DFT results

monoclinic Te2V (C2/m, #12) was studied in r²SCAN + spin-orbit coupling, where its orbital moments (spins along b, V) equals -0.003 μB and its orbital moments (spins along [2 0 −3], V) equals -0.016 μB.
Rh3PdPt4 (I4/mmm) was studied in r²SCAN + spin-orbit coupling, where its orbital moments (spins along c, Pd) equals 0.018 μB, its orbital moments (spins along c, Pt) equals 0.074 μB, its orbital moments (spins along a, Pd) equals 0.002 μB and its orbital moments (spins along a, Pt) equals 0.077 μB.